PET-OMat-S (machine-learned potential) gives Al2C2W3Zr [P3m1] an atomic volume of 14.3 Å³ per atom. DFT (r2SCAN) predicts that C4HfZr3 [P4/mmm] has an atomic volume of 12.9 Å³ per atom. GFN1-xTB (tight binding) gives AlGaP2 [P-4m2] an atomic volume of 21.9 Å³ per atom. DFT (LDA) predicts that cubic antiperovskite AsNSr3 has an atomic volume of 24.9 Å³ per atom.